First-principles data

FeMoV3Ti3 [R3], superlattice with a 1 + 1 repeat; MACE-MPA-0 (machine-learned potential); Debye temperature from elastic constants: 257.8 K
Sr2OTe [P4/nmm]; PBEsol; reciprocal of the direction-averaged inverse hole effective mass: 0.604 m₀